compound & case & theory & remark & result \\
\hline
(110) face of silicon capped with chlorine atoms & reaction SiH2(g) + Cl* → SiH2Cl* (insertion in a surface bond) at a surface Si atom, 1.25 nm² surface cell & transition-state theory on HSE06-D3(BJ)//r2SCAN+rVV10 & not checked against measurements; a structure isn't fully relaxed; includes the strain of a crowded layer & log10 of the rate of crossing the barrier in s⁻¹ (from the gas at 1 Torr, per free site, 400 °C) 2.1; log10 of the rate of crossing the barrier in s⁻¹ (from the gas at 1 Torr, per free site, 600 °C) 2.1; log10 of the rate of crossing the barrier in s⁻¹ (from the gas at 1 Torr, per free site, 800 °C) 2.1; log10 of the rate of crossing the barrier in s⁻¹ (from the gas at 1 Torr, per free site, 1000 °C) 2.2 \\
H-covered pseudomorphic Si$_{0.5}$Ge$_{0.5}$(001)-2×1 with the in-plane lattice of Si, film strain −2.0% & reaction Si2H6(g) + H* → SiH3* + SiH4(g) (exchange with a surface group; the molecule's Si atom gives one of its own H atoms to the leaving group, and takes the surface's) at a surface Si atom, 2.36 nm² surface cell & transition-state theory on ωB97M-V//r2SCAN+rVV10 with a CCSD(T) cluster correction & not checked against measurements; one random arrangement of the alloy & log10 of the rate of crossing the barrier in s⁻¹ (from the gas at 1 Torr, per free site, 400 °C) -9.5; log10 of the rate of crossing the barrier in s⁻¹ (from the gas at 1 Torr, per free site, 600 °C) -6.7; log10 of the rate of crossing the barrier in s⁻¹ (from the gas at 1 Torr, per free site, 800 °C) -4.9; log10 of the rate of crossing the barrier in s⁻¹ (from the gas at 1 Torr, per free site, 1000 °C) -3.6; log10 of the rate constant of crossing the barrier in s⁻¹ (from the adsorbed state, 400 °C) -2.2; log10 of the rate constant of crossing the barrier in s⁻¹ (from the adsorbed state, 600 °C) 1.2 \\